When NiPt2Fe3 in C2/m (at 9 GPa) is calculated with r²SCAN, the cell volume per atom is 12.7 Å³/atom.